N on O's site in amorphous InGaZnO4, at an O site originally bonded to Ga at 1.92 Å, Zn at 2.00 Å, Ga at 2.11 Å, In at 2.25 Å by HISS (remark: a learned potential made the glass; not checked against measurements, and a related check on crystals missed; one site in one model) => (+/-) defect level below the bottom of the conduction band 1.42 eV, (+/-) defect level above the top of the valence band 1.89 eV